First-principles data

We ran r2SCAN on CuGa2AsSe2 (No. 119) and found that its centroid of the occupied As 4s PDOS (E_VBM = 0) is -11.63 eV, its per-atom electron population of the occupied As(4p) states is 3.7, its centroid of the occupied As 4p PDOS (E_VBM = 0) is -3.75 eV, its per-atom electron population of the occupied Se(4p) states is 4.6 and its centroid of the occupied Se 4p PDOS (E_VBM = 0) is -3.88 eV.